GGA-PBEsol predicts that MgHf2Au3 (space group P4/mmm) has a ΔH$_f$ of -0.52 eV per atom.
LDA predicts that Ta$_2$W$_3$Ru$_2$ (space group No. 166) has a ΔH$_f$ of -0.02 eV per atom.
r²SCAN gives In$_3$NP$_2$ (space group No. 21) a ΔH$_f$ of -0.17 eV per atom.
r²SCAN+D4 predicts that InGaAlP$_3$ (space group No. 20) (remark: doubtful: it includes the strain energy of another functional's geometry) has a ΔH$_f$ of -0.53 eV per atom.
r²SCAN+rVV10+SOC predicts that Cd$_2$Zn$_3$S$_3$Se$_2$ (space group No. 160) has a ΔH$_f$ of -0.83 eV per atom.
r²SCAN predicts that TiMo$_2$Pt (space group No. 40) has a ΔH$_f$ of -0.38 eV per atom.
vdW-DF-cx gives HgGa2SeTe3 (space group P1) a ΔH$_f$ of -0.34 eV per atom.
LDA predicts that SrNiGe3 (space group I4mm) has a ΔH$_f$ of -0.56 eV per atom.
PET-OMat-S (machine-learned potential) gives In2AlN2As (space group P3m1) a ΔH$_f$ of -0.15 eV per atom.
r²SCAN predicts that Tl$_2$TiBr$_6$ (space group No. 12) has a ΔH$_f$ of -1.35 eV per atom.
rMS-RPBEl predicts that AuAlSeS (space group P-1) has a ΔH$_f$ of -0.53 eV per atom.
r²SCAN gives YSc$_2$InN$_4$ (space group No. 65) a ΔH$_f$ of -1.54 eV per atom.
PET-OMat-S+D3(BJ) (machine-learned potential) predicts that Rb$_3$LuCl$_6$ (space group No. 148) has a ΔH$_f$ of -2.41 eV per atom.
mBEEF predicts that HfV2SSe5 (space group P3m1) (remark: doubtful: it includes the strain energy of another functional's geometry) has a ΔH$_f$ of -0.95 eV per atom.
N12 gives MnNiO2 (space group Cmmm) a ΔH$_f$ of -0.87 eV per atom.
r²SCAN predicts that Li3Cl2At (space group Imm2) has a ΔH$_f$ of -1.82 eV per atom.
vdW-DF-cx predicts that Ca4SiGeO8 (space group F222) (remark: doubtful: it includes the strain energy of another functional's geometry) has a ΔH$_f$ of -2.97 eV per atom.
MS0 gives BaSrAu$_2$Si$_4$P$_6$ (space group No. 6) a ΔH$_f$ of -0.49 eV per atom.
GGA-PBEsol predicts that MgScAlO$_4$ (space group No. 160) has a ΔH$_f$ of -3.17 eV per atom.
rSCAN gives BeCd$_2$STe$_2$ (space group No. 119) a ΔH$_f$ of -0.56 eV per atom.
PET-OMat-S (machine-learned potential) predicts that Ti2Pt2AlSb (space group I-42d) has a ΔH$_f$ of -0.89 eV per atom.
GGA-PBEsol predicts that YAuOSe (space group No. 67) has a ΔH$_f$ of -1.94 eV per atom.
GGA-PBEsol gives ordered Ta$_{0.5}$Nb$_{0.5}$Pt (space group No. 12) a ΔH$_f$ of -0.66 eV per atom.
BEEF-vdW gives tetragonal scheelite lutetium niobate a ΔH$_f$ of -3.21 eV per atom.